Simulation summary

compound & symmetry & case & theory & remark & result & experimental value \\
\hline
B2 AgMg & Pm-3m, cubic & - & r2SCAN & - & electronic DOS in a window of about ±0.2 eV centered on the Fermi energy 0.264 states/eV per atom; avg. Fermi velocity vF 13.80 10⁵ m/s; Hill shear modulus 31.42 GPa; Young's modulus (Voigt–Reuss–Hill average) 82.31 GPa; elastic stiffness coefficient c11 89.76 GPa; elastic stiffness coefficient c12 63.46 GPa & C11 83.8 GPa (beta', single crystal, 300 K), C12 56.35 GPa (beta', single crystal, 300 K) \\
Cu2 Mg1 & I4/mmm, tetragonal & -3% strain applied along the [100] axis & r²SCAN+rVV10 & - & electronic DOS in a window of about ±0.2 eV centered on the Fermi energy 0.308 states/eV per atom; avg. Fermi velocity vF 10.91 10⁵ m/s & - \\
In1 P1 & P63/mmc, hexagonal & - & LDA & - & electronic DOS in a window of about ±0.2 eV centered on the Fermi energy 0.349 states/eV per atom; avg. Fermi velocity vF 7.276 10⁵ m/s; total energy per atom referenced to the zinc-blende (B3) structure 252.8 meV atom⁻¹ & - \\
Nb1 S4 W1 & - & isolated sheet, strained +2% along both in-plane axes & PBEsol & - & electronic DOS in a window of about ±0.2 eV centered on the Fermi energy 0.414 states/eV per atom; elastic strain energy 11.44 meV atom⁻¹; mean in-plane stress (σxx + σyy)/2 (negative in compression) 3.034 N/m & - \\
Co2 Fe2 Ni3 Pd1 & Pmm2, orthorhombic & [100], [010] shear strain component = +4.5% & MS2 & - & electronic DOS in a window of about ±0.2 eV centered on the Fermi energy 0.469 states/eV per atom; spin polarization ratio near the Fermi energy -41.18 %; maximum local spin moment 3.072 μB & - \\
Sb1 Sn1 & P6/mmm, hexagonal & at 6 GPa & r²SCAN+SOC & - & electronic DOS in a window of about ±0.2 eV centered on the Fermi energy 0.456 states/eV per atom; avg. Fermi velocity vF 14.57 10⁵ m/s & - \\
cubic TiC & - & - & PBEsol & - & electronic DOS in a window of about ±0.2 eV centered on the Fermi energy 0.150 states/eV per atom; avg. Fermi velocity vF 5.640 10⁵ m/s & - \\
C1 Ge2 Si2 Sn1 & Imm2, orthorhombic & - & PBE & - & electronic DOS in a window of about ±0.2 eV centered on the Fermi energy 0.017 states/eV per atom & - \\
S2 Se4 Ti3 & P-3m1, trigonal & - & r²SCAN+D3(BJ)+SOC & - & electronic DOS in a window of about ±0.2 eV centered on the Fermi energy 0.222 states/eV per atom & - \\
CoNiGeSi & P21 & +3% uniaxial strain along [010] & r2SCAN & - & electronic DOS in a window of about ±0.2 eV centered on the Fermi energy 0.441 states/eV per atom & - \\
AuAgSn2 & P-3m1 & - & PBEsol & - & electronic DOS in a window of about ±0.2 eV centered on the Fermi energy 0.387 states/eV per atom; avg. Fermi velocity vF 9.993 10⁵ m/s & - \\
fcc Ir & Fm-3m & - & WC & - & electronic DOS in a window of about ±0.2 eV centered on the Fermi energy 0.917 states/eV per atom; avg. Fermi velocity vF 7.899 10⁵ m/s & - \\
rock-salt InSe & - & - & PBEsol & - & electronic DOS in a window of about ±0.2 eV centered on the Fermi energy 0.476 states/eV per atom; avg. Fermi velocity vF 8.908 10⁵ m/s; relative energy E_rel (reference: I4/mcm structure) -22.67 meV atom⁻¹ & - \\
Au2As2S3TeSe2 & Cm & on the lattice of Ag2As2S3TeSe2 & PBE+rVV10L & - & electronic DOS in a window of about ±0.2 eV centered on the Fermi energy 0.327 states/eV per atom & - \\
AuGaO2 & P4mm & - & rev-vdW-DF2 & - & electronic DOS in a window of about ±0.2 eV centered on the Fermi energy 0.414 states/eV per atom & - \\
Hg1 Sr3 & Fm-3m, cubic & - & r2SCAN & - & electronic DOS in a window of about ±0.2 eV centered on the Fermi energy 0.695 states/eV per atom; avg. Fermi velocity vF 3.058 10⁵ m/s & - \\
Al3 Pt2 & P-3m1, trigonal & - & rSCAN & - & electronic DOS in a window of about ±0.2 eV centered on the Fermi energy 0.164 states/eV per atom & - \\
Ge1 Sb2 Se1 Te3 & R3m, rhombohedral & +2.4% strain applied along the [0001] axis & r2SCAN & doubtful & electronic DOS in a window of about ±0.2 eV centered on the Fermi energy 0.210 states/eV per atom & - \\
Au1 Co1 La1 Zr1 & Amm2, orthorhombic & - & PW91 & - & electronic DOS in a window of about ±0.2 eV centered on the Fermi energy 0.879 states/eV per atom; avg. Fermi velocity vF 3.275 10⁵ m/s & - \\
Co3 Pt1 Si4 & R3, rhombohedral & - & r2SCAN & - & electronic DOS in a window of about ±0.2 eV centered on the Fermi energy 0.412 states/eV per atom & - \\
Ag4 As1 Sb1 & P4mm, tetragonal & +1.5% strain applied along the [100] axis & r2SCAN & - & electronic DOS in a window of about ±0.2 eV centered on the Fermi energy 0.410 states/eV per atom & - \\
C1 Ge1 Pb2 & P3m1, trigonal & - & PBEsol & - & electronic DOS in a window of about ±0.2 eV centered on the Fermi energy 0.308 states/eV per atom & - \\
Nb1 S4 V1 & P-6m2, hexagonal & -2.4% biaxial strain parallel to (0001) & optB86b-vdW & - & electronic DOS in a window of about ±0.2 eV centered on the Fermi energy 0.624 states/eV per atom; spin polarization ratio near the Fermi energy -16.20 %; maximum local spin moment 0.862 μB & - \\
Ni2 O1 Se1 & P4/mmm, tetragonal & - & PW91 & - & electronic DOS in a window of about ±0.2 eV centered on the Fermi energy 0.830 states/eV per atom; avg. Fermi velocity vF 4.331 10⁵ m/s; spin polarization ratio near the Fermi energy -21.98 %; maximum local spin moment 1.021 μB & - \\
CuTe & Fm-3m & - & rSCAN & - & electronic DOS in a window of about ±0.2 eV centered on the Fermi energy 0.484 states/eV per atom; avg. Fermi velocity vF 9.523 10⁵ m/s & - \\
PbSnTe2 & Pmma & - & r2SCAN & doubtful & electronic DOS in a window of about ±0.2 eV centered on the Fermi energy 0.067 states/eV per atom & - \\
ZrMoN2 & P-6m2 & - & r²SCAN+D3(BJ)+SOC & - & electronic DOS in a window of about ±0.2 eV centered on the Fermi energy 0.355 states/eV per atom; avg. Fermi velocity vF 2.563 10⁵ m/s & - \\
Co2NiCu2 & R3m & -1.5% biaxial strain in the (0001) plane & LDA & - & electronic DOS in a window of about ±0.2 eV centered on the Fermi energy 0.743 states/eV per atom; spin polarization ratio near the Fermi energy -53.00 %; maximum local spin moment 1.635 μB & - \\
O6 Sr2 Ta1 Ti1 & P4/mmm, tetragonal & +3% strain applied along the [100] axis & PBE & - & electronic DOS in a window of about ±0.2 eV centered on the Fermi energy 0.229 states/eV per atom; elastic strain energy 9.912 meV atom⁻¹; longitudinal stress in uniaxial tension (+) or compression (−) 8.071 GPa & - \\
Au2CuSn & F-43m & at 1.5 GPa & LDA & - & electronic DOS in a window of about ±0.2 eV centered on the Fermi energy 0.254 states/eV per atom; avg. Fermi velocity vF 9.750 10⁵ m/s & - \\
Mo1 W1 & Pmm2, orthorhombic & -2.4% strain applied along the [010] axis & r2SCAN & - & electronic DOS in a window of about ±0.2 eV centered on the Fermi energy 0.483 states/eV per atom & - \\
Ir1 Pt1 & R-3m, rhombohedral & +1.5% biaxial strain parallel to (10-10) & PBEsol & - & electronic DOS in a window of about ±0.2 eV centered on the Fermi energy 1.388 states/eV per atom; avg. Fermi velocity vF 4.641 10⁵ m/s; elastic strain energy 10.79 meV atom⁻¹; mean in-plane stress σ∥ (positive = tensile) 7.567 GPa & - \\